Simulation summary

A (100)-oriented slab of Pd8Au3 (~8 Å thick ({510} of the parent cubic lattice), outermost Pd replaced by Ag) was studied in PBEsol, where its density of states within about 0.2 eV of the Fermi energy equals 1.341 states/eV per atom. La at the Ba position (La(Ba)) (10-fold site) in BaIrO3 in No. 15 (on 1 of 6 sublattice sites) was studied in SOGGA, where its density of states within about 0.4 eV of the Fermi energy equals 0.575 states/eV per atom.